{"formula": "Na5Ga2", "sg": "R-3m", "xc": "DFT (LDA)", "enthalpy of formation [eV per atom]": 0.0}
{"formula": "rhombohedral WTe3Se8", "sg": "R-3m", "xc": "rVV10", "enthalpy of formation [eV per atom]": 0.0}
{"formula": "monoclinic ordered SrZr0.5Ti0.5O3", "sg": "C2/m", "case": "+0.8% biaxial strain parallel to (001)", "xc": "r²SCAN+D3(BJ)-ATM", "static dielectric constant κ": 80}
{"formula": "monoclinic PtSrAs2O8", "sg": "C2/m", "case": "at the lattice parameters of BaPtAs2O8", "xc": "DFT (LDA)", "calculated smallest valence-to-conduction band gap at the same k-point [eV]": 1.510}
{"formula": "tetragonal Fr2PBr5", "sg": "I4mm", "xc": "DFT-r2SCAN", "enthalpy of formation [eV per atom]": -1.3}
{"formula": "Ni2CuSb", "sg": "Fm-3m", "xc": "DFT-HSE06", "volume [A^3/atom]": 13}
{"formula": "tetragonal AlGaPt2Sr", "sg": "I-4m2", "xc": "DFT-HSE06", "remark": "without LO-TO splitting", "highest optical phonon frequency at Γ [cm⁻¹]": 271}
{"formula": "rhombohedral ordered Sc0.4In0.2Al0.4N", "sg": "R3m", "xc": "DFT (LDA)", "enthalpy of formation [eV per atom]": -1.5}